1. CaRh3InGe (space group P-6m2): r²SCAN+D3(BJ)-ATM+SOC cell volume per atom 18 Å³/atom